compound, symmetry, method, E_form [eV atom⁻¹]
intermetallic Ta₂In₃, P4/m, HSE06, 0.2